Calculated properties

DFT (PBE) run on Cu3In2AlO6 in #164, +1% (10-10) biaxial strain (remark: doubtful: the gap is so narrow that the bands may be inverted) finished: hole mass (harmonic mean over directions) = 1.223 m_e
GFN1-xTB (tight binding) run on WMoSe4 in #187, +2% (0001) biaxial strain (remark: doubtful: it relaxed to a cell whose proportions differ from the given one's by over 8%) finished: hole mass (harmonic mean over directions) = 0.600 m_e, energy relative to the unstrained cell = 8.307 meV/atom, mean in-plane stress, positive in tension = 3.321 GPa
DFT (PBEsol) run on SnSi4C5 in #160 finished: hole mass (harmonic mean over directions) = 0.576 m_e
r2SCAN+rVV10 run on Zr2PtNiGe2 in #115 finished: hole mass (harmonic mean over directions) = 0.456 m_e
DFT (r2SCAN) run on GeSi3O8 in #5 finished: hole mass (harmonic mean over directions) = 2.381 m_e
DFT (r2SCAN) run on KScSn2O6 in #123 finished: hole mass (harmonic mean over directions) = 1.490 m_e
DFT (r2SCAN) run on Si2GeN4 in #11 finished: hole mass (harmonic mean over directions) = 1.125 m_e
DFT (LDA) run on MgBi2HfO6 in R3 (remark: doubtful) finished: hole mass (harmonic mean over directions) = 2.262 m_e
DFT (PBEsol) run on LaPb2TaO6 in #12 finished: hole mass (harmonic mean over directions) = 0.821 m_e
DFT (PBE) run on TlAgNiF4 in #107 finished: hole mass (harmonic mean over directions) = 1.343 m_e, largest spin moment on one atom = 1.706 μB
DFT (PBE) run on SiGe2N4 in #11, strained +1.5% in shear between [001] and [010] finished: hole mass (harmonic mean over directions) = 1.397 m_e, energy relative to the unstrained cell = 0.635 meV/atom, shear stress = 1.127 GPa
vdW-DF-cx run on ScGe2SbTe5 in #156 finished: hole mass (harmonic mean over directions) = 0.095 m_e